First-principles data

We ran r²SCAN with independent particles and HSE06's gap, at 589 nm on TiGeO4 in Cmmm and found that its birefringence Δn at 589 nm for a photon energy below the direct gap is 0.175 and its n at 589 nm (for ħω < direct E_g) is 2.26. When ordered ZnSiAs1.5P0.5 in C2 is calculated with HSE06, the calculated bandgap energy is 1.8 eV. When Ho4HfIr5 in P4/mmm is calculated with r2SCAN, the bulk modulus K is 159 GPa. When AuGeTe in Pmn21 is calculated with r²SCAN+rVV10, the shear modulus is 15 GPa and the elastic modulus (E) is 40 GPa. When Sr6MgSn(BO3)6 in R-3 is calculated with r2SCAN, the cell volume per atom is 12 Å³/atom. We ran full matrix elements in PBEsol, on HSE06's bands on ReAlGe in P4/nmm (carriers: holes) and found that its μ_p (full-matrix-element calculation) is 300 cm²/Vs. When LuBi3O6 in R-3 is calculated with G0W0@r²SCAN, with spin-orbit coupling where it matters, at 300 K, the valence-band density of states mass from G₀W₀ is 10.51 m0. We ran r²SCAN+rVV10 on Pm4HgS2 in R-3m and found that its bandwidth of hyperbolic dispersion is 0.00 eV, its chroma in the L*a*b* color space is 9, its L* is 73, its CIELAB a* is 2, its b* color value (+ yellow, − blue) is 9 and its smallest principal value of ħω_p is 1.99 eV.